Calculated properties

gaseous ZnF(acac), name: (acetylacetonato)fluorozinc / binary-encounter-Bethe (BEB) theory on G0W0 levels//ωB97X-D3(BJ) (remark: not checked against measurements) / 10 eV total electron ionisation (EI) cross-section: 0.0669 Å² / 12 eV total electron ionisation (EI) cross-section: 0.418 Å² / 15 eV total electron ionisation (EI) cross-section: 1.60 Å² / 20 eV total electron ionisation (EI) cross-section: 4.96 Å² / 30 eV total electron ionisation (EI) cross-section: 10.5 Å² / 50 eV total electron ionisation (EI) cross-section: 15.9 Å²
Pd substituting for one Rh atom 0.7 Å beneath the stepped Rh(211) surface / r²SCAN+rVV10 on rescaled rev-vdW-DF2 geometries (remark: the same calculation in rev-vdW-DF2 missed its lab check on pure metals; the slab may have a lower magnetic state) / Pd-for-Rh substitution energy vs. solid palladium and rhodium: -0.09 eV / energy change on moving the impurity to this site from an equivalent site 4.5 Å below the surface: -0.41 eV
the second transition state in the aqueous cleavage of the Si-N bond of Si(OH)3-NHSi(NH2)3 (a cluster model of silicon nitride) by water, 3 further explicit waters, in pure water, associative path; at this point: H transfer / B3LYP-D4/C-PCM / d(Si–N) for the bond to the leaving group: 1.970 Å / imaginary frequency magnitude: 995 cm⁻¹
the reaction H2* → 2 H* on Al-terminated Al3Ta(110) precovered with 3.6 N(CH3)2 per nm², 1.4 nm² cell / rev-vdW-DF2 (remark: not checked against measurements) / reaction energy E_rxn, non-interacting separate adsorbates: -0.57 eV
gaseous TiEt4, name: tetraethyltitanium / r²SCAN-D4//ωB97X-D3(BJ) (remark: not checked against measurements) / vertical ionization potential: 8.10 eV / adiabatic ionization energy (AIE) including structural rearrangement of the cation: 7.22 eV / vertical first electron affinity: 0.10 eV / adiabatic EA: 0.40 eV / first VDE of the corresponding monoanion: 0.64 eV
amorphous InGaZnO4 slab bearing 6.9 OH per square nanometer of surface, band of the O-H stretch of hydrogen-bonded OH bonded to Ga and In (one mode per cell) at the reacting site before the step O-H* + O-MoO2Cl* → (O)2MoO2* + HCl (earlier: MoO2Cl2 binds at O-H and loses Cl as HCl), 1.2 nm² cell / r²SCAN+rVV10 (remark: not checked against measurements; one small patch, and a learned potential made the glass) / I_IR per cell (E ⊥ surface): 86 km/mol
In-Ga-Zn oxide (amorphous, 2:1:2 metal atomic ratio), O atom (bonded to 2 In, 1 Ga and 1 Zn; 3.20 Å from the defect) at an O vacancy holding one H (charge -1; as H on metal; the missing O was bonded to 3 In and 1 Zn; nearest metals In at 1.8 Å, In at 2.2 Å, Zn at 2.2 Å, In at 2.3 Å and Zn at 3.7 Å) / r2SCAN meta-GGA (remark: such values missed their lab check; a learned potential made the glass; it may ionize in a larger cell; metals trap two of the electrons, and in HSE06 such forms are almost never as stable as charge +1) / ¹⁷O QCC (C_Q): 3.56 MHz / η (EFG): 0.76
hafnium zirconate (HfZrO4) in Pc, H_{i}–W_{Hf} pair, net spin 2 μB at charge -1 and 1 μB at charge -2, in a metastable form at charge -1 / HISS (remark: the host also self-traps holes; such values missed their lab check) / emission linewidth at 0 K for hole capture by the -2 charge state: 0.49 eV
monoclinic HfO2 in P21/c, interstitial Ag, charge 0, spin 1/2, about C1 symmetry, nucleus: Hf with 7 O at 2.06 to 2.27 Å and 1 Ag at 2.75 Å, 2.75 Å from the atom with the most spin / HSE06 hybrid DFT (remark: this charge is never the stable one) / net unpaired spin inside the atomic Voronoi polyhedron: 0.129 electrons / integrated s spin density inside the atomic PAW sphere: 0.001 electrons / atomic p spin population ρ_p (PAW sphere): 0.002 electrons / d contribution to the site's PAW-sphere spin magnetisation: 0.109 electrons
Ru(cymene)(chd)/purge/O2/purge sequence for thermal ALD of Ru on Ru(10-15), doses: 10 Pa for 2 s then 100 Pa for 10 s, with 5 s purges, chd: 1,3-cyclohexadiene, cymene: p-cymene / a mean-field microkinetic model on r²SCAN+rVV10//rev-vdW-DF2 (worse than guessing on published processes) (remark: this model missed its lab check; every site acts as a step edge in the model; the precursor already loosens a ligand as it lands; the model has no sink for the precursor's carbon, so any that stays limits growth; saturation is unsure, as dense layers rebuild the surface; self-limited growth) / net Ru loading per cycle at T = 400 °C: 3.9 atoms/nm²
low-cristobalite SiO2(101) with 4.9 single silanol groups per square nanometre, reaction O-La(C5H5)2* + O3 → O-La(C5H5)(C5H5O3)* (oxidant's insertion; following O-H* + LaCp3 → O-La(C5H5)2* + CpH; the grafted La is bonded to two O and two OH of the surface), 1.63 nm² cell / r²SCAN+rVV10 (remark: its electronic state is in doubt) / ΔE_ZPE of adsorption, prior to reaction: 0.03 eV
ZrC in Fm-3m, in tension along [100], other stresses relaxed / r2SCAN meta-GGA (remark: past the first instability in r2SCAN) / Zr-C bond length (most elongated bond of this type) under a tensile strain of 10%: 2.592 Å / Zr-C bond length (most elongated bond of this type) under a tensile strain of 12.5%: 2.651 Å / Zr-C bond length (most elongated bond of this type) under a tensile strain of 15%: 2.709 Å / Zr-C bond length (most elongated bond of this type) under a tensile strain of 17.5%: 2.768 Å / Zr-C bond length (most elongated bond of this type) under a tensile strain of 20%: 2.827 Å / Zr-C bond length (most elongated bond of this type) under a tensile strain of 22.5%: 2.886 Å
interstitial H in amorphous In-Al oxide (In:Al = 2:1), mean over sites / HSE06 hybrid DFT (remark: a learned potential made the glass; probably too shallow; leaves out levels buried in the valence band, so may be too shallow) / E_KS(H, occupied) − E_C at charge state -1: -2.10 eV
amorphous Ga-Zn oxide (Ga:Zn = 1:2), O atom (bonded to 1 Ga and 2 Zn; 3.60 Å from the defect) at interstitial H (charge +1; as a hydroxyl; nearest metals Zn at 2.4 Å, Zn at 2.5 Å, Ga at 2.6 Å, Zn at 2.7 Å and Ga at 3.4 Å) / HSE06 on r²SCAN geometries (remark: such values missed their lab check; a learned potential made the glass; includes a lasting rearrangement of the glass) / ¹⁷O QCC (C_Q): 4.03 MHz
monoclinic zirconium(IV) oxide in P2_1/c, Ni_{Zr}, net spin 2 μB at charge 0 and 1 μB at charge -1 / HISS (remark: the same atoms are lower as another defect) / mass-weighted atomic displacement between the relaxed 0 and -1 charge states: 2.80 amu^½ Å / largest atomic displacement between the 0 and -1 charge states: 0.19 Å
Al(N(CH3)2)Cl* ⟶ Al(N(CH3)2)* + Cl* over the Al termination of D023-type ZrAl3(110) / r²SCAN+rVV10//rev-vdW-DF2 (remark: the same calculation in rev-vdW-DF2 missed its lab check) / barrier height from the adsorbed reactant to the transition state: 0.69 eV
MgZn7Se8 in F-43m, Bi on Mg's site, an ordered alloy / r2SCAN meta-GGA / r_min(Bi–Se), charge state q = +1: 2.78 Å / displacement of Bi from the lattice site in charge state +1: 0.05 Å / r_min(Bi–Se), charge state q = 0: 2.77 Å / displacement of Bi from the lattice site in charge state 0: 0.75 Å
SiH2(CH3)2* dissociation into SiH2CH3* and CH3* on Ni(111) / rev-vdW-DF2 (remark: not checked against measurements) / reaction energy E_rxn, non-interacting separate adsorbates: -1.48 eV
W_2 supported on the 0.5 ML (2×1) phase of O chemisorbed in the threefold hollows of Mo(110), lowest form found, including any reaction with the surface / r²SCAN+rVV10 (remark: this method missed its lab check; it reacts with the surface, and a lower structure may well be missing) / binding energy per atom relative to isolated adatoms (positive = bound): 1.12 eV / per-atom energy with the bulk metal as zero: 1.43 eV / energy released per atom on forming the adsorbed cluster from free gas-phase atoms (positive if exothermic): 6.93 eV
splitting of surface-bound Si3H8 into adsorbed SiH3SiHSiH3 and one hydrogen adatom on the silicon-terminated (112) face of tetragonal MoSi2 precovered with 5.6 iodine atoms per square nanometer, 1.24 nm² cell / harmonic transition-state theory on rev-vdW-DF2 (remark: this method missed its lab check on clean surfaces' barriers; the surface itself rearranges; the barrier may be far too high, as the path may not begin at the reactant's lowest pose; the layer rearranges into a higher form than its reference, and a lower one may exist; the search may have missed a lower arrangement of the layer) / log10 of the forward rate constant in s⁻¹ at 200 °C: -0.4 / log10 of the forward rate constant in s⁻¹ at 300 °C: 1.8 / log10 of the forward rate constant in s⁻¹ at 400 °C: 3.3
aqueous TaO(OH)2-OTaO(OH)2 + HF reaction (Ta–O cleavage, Ta2O5 cluster model), 1 further explicit water, etchant at 1 mol/L, a path on which the metal first binds the new group / r²SCAN-D4/SMD//B3LYP-D4 (remark: this method missed its lab check; includes the metal's uptake of water; the metal may hold too few waters; forms with a further bridge, which can be much lower, were left out) / Gibbs free energy of the reactant complex relative to the separated reactants at 25 °C: -18.1 kJ/mol / relative Gibbs energy of TS1 (Ta-F bond forming and H transfer, 25 °C, separated reactants taken as zero): -3.2 kJ/mol / Gibbs free energy of the intermediate (bond intact, new non-water ligand on the metal) relative to the separated reactants at 25 °C: -75.3 kJ/mol / Gibbs energy at 25 °C of the second transition state, where the tantalum–oxygen bond breaks, referenced to infinitely separated reactants: -21.0 kJ/mol / ΔG of the product complex vs. separated reactants (25 °C): -23.1 kJ/mol
TiN(100) with Sn in place of one Ti atom 2.2 Å below the surface / BEEF-vdW on rescaled rev-vdW-DF2 geometries (remark: the same calculation in rev-vdW-DF2 missed its lab check on pure metals) / substitutional defect formation energy with chemical potentials from solid α-Sn and solid Ti: 7.17 eV / energy change on moving the impurity to this site from an equivalent site 4.2 Å below the surface: 0.36 eV
amorphous InZnO_x (In/Zn = 1/1), O atom (neighbours Zn at 2.03 Å (which has 4 O), In at 2.12 Å (6 O), In at 2.12 Å (5 O), In at 2.54 Å (5 O)), defect-free, quenched sample 5, 1 eV broadening, energy scale calibrated to ZnO's measured peak / LAK with a full core hole on r²SCAN geometries (remark: not checked against measurements; a learned potential made the glass) / absolute height of the 1st of 3 peaks in the oxygen K-edge absorption spectrum: 0.97 Mb / maximum cross-section σ_max of O K-edge absorption peak 2 of 3: 0.77 Mb / photoabsorption cross-section σ at the 3rd of 3 O K-edge peaks: 0.43 Mb
TiSi2 in Cmcm, Ag migration by the vacancy mechanism, on Ti's site, paired with a vacancy of Ti, axes a < c < b / r2SCAN meta-GGA (remark: this method missed its lab check; an upper bound) / diffusion activation energy at constant vacancy concentration: 4.18 eV
aqueous reaction CH3C(O)OOH + H10Si5 (SMILES [SiH2]1[SiH2][SiH2][SiH2][SiH2]1) → CH3COOH + H10OSi5 (SMILES O1[SiH2][SiH2][SiH2][SiH2][SiH2]1), undissociated molecules at 1 mol/L in pure water, no explicit solvent / PBE0-D3(BJ)/SMD//B3LYP-D4 (remark: checked against only a few measurements) / Gibbs free energy of reaction at 25 °C: -462.3 kJ/mol
InSb (space group F-43m) doped with 4.5×10²⁰ cm⁻³ Mg occupying 3.12% of the In sublattice, periodic array of neutral dopants, at the undoped r2SCAN+rVV10 lattice, no spin-orbit coupling / r2SCAN meta-GGA (remark: not checked against measurements) / band velocity at the Fermi surface normalized to the undoped band's (corrected for the dopant array's band folding): 0.97 / unfolded spectral weight at the Fermi level: 99 % / Mg contribution to the band at the Fermi level: 0.2 % / band weight on replaced host atom (undoped, at FS): 0.7 %
am-Ga2O3, O atom (bonded to 3 Ga; 2.38 Å from the defect) at interstitial H (charge +1; as a hydroxyl; nearest metals Ga at 2.3 Å, Ga at 2.4 Å, Ga at 2.4 Å, Ga at 2.5 Å and Ga at 2.9 Å) / r2SCAN meta-GGA (remark: not checked against measurements; a learned potential made the glass; without the cell's charged background, about 0.2 eV higher per unit of positive charge; with the core hole its sign may differ) / ΔE_B(O 1s, initial state) with respect to the pristine-film O average: -0.26 eV / initial-state O 1s core-level binding energy shift relative to the same atom in the defect-free structure: 0.54 eV
bare β-Si3N4(10-10), surface N atom (bonded to 4 Si; 1.9 Å below the adsorbate-free surface's top heavy atom; one of 2 alike) beside reacted InMe3 (split into CH3In (on N) and 2 × CH3 (on Si)), coverage 0.76 per nm² / PBEsol ΔSCF on r²SCAN+rVV10 geometries (remark: its lab check passed, but had no case like this; other products may be lower) / N 1s BE (vs. E_vac of the adsorbate-free surface, one-point calibration to experiment): 403.99 eV / XPS chemical shift of N 1s from the substrate component: 0.33 eV
bare p(2x2) Ge(100) slab with buckled Ge–Ge dimers, band of the C-C stretch of CH3 bonded to C (mixed with the N-C stretch of CH3 bonded to N; the 2nd highest in wavenumber of 3 such; 2 modes per cell) at the reacting site after the step Hf(NEtMe)4 → Hf(NEtMe)3* + NEtMe*, 1.3 nm² cell / r²SCAN+rVV10 (remark: the product may have lower forms) / intensity-weighted centroid of the harmonic frequencies: 1046 cm⁻¹
AlSb (F-43m) with 6.25% of the Al atoms replaced by Be (1.1×10²¹ cm⁻³), periodic array of neutral dopants, at the undoped r2SCAN+rVV10 lattice, site symmetry -43m / r2SCAN meta-GGA (remark: not checked against measurements) / interatomic distance from Be averaged over its first nearest neighbors (1NN): 2.494 Å / displacement of the Be atom from its ideal lattice site: 0.00 Å / mean radius R_1 of the replaced atom's first coordination shell in the dopant-free host: 2.667 Å
an N dangling bond (backed by two Si) with added H near the interface of Si3N4 on the polar faces of Al0.25Ga0.75N, 3.3 Å into the amorphous Si3N4 from interface 1, the metal face, (0001), of Al0.25Ga0.75N against Si3N4 / HISS (remark: one site in one model; shallow levels aren't counted; a lower structure may be missing) / stable charge state across the Al0.25Ga0.75N band gap: 0.00 e
the second transition state in the aqueous cleavage of the Si-O bond of Si(OH)-O at a corner of the cage Si4O6, whose other corners bear H (a cluster model of SiO2) by H3PO4, 3 further explicit waters, etchant at 1 mol/L, associative path; at this point: Si-O breaks and H transfer / ωB97M-V/SMD//B3LYP-D4 / Wiberg bond index (WBI) for the Si-O bond to the departing group: 0.29 / central Si atomic charge (IAO): 1.90 e / IAO charge q(O) of the leaving atom: -1.00 e